Computed values

crystal & symmetry & method & mean distance from the Nb site to its 14 nearest neighbours [Å] \\
\hline
PtPdNb$_{10}$ & C2/m, no. 12 & r2SCAN & 3.018 \\
Nb8Al & C2/m & r2SCAN & 3.039 \\
W$_{6}$TaNb$_{2}$ & C2/m, no. 12 & r2SCAN & 2.962 \\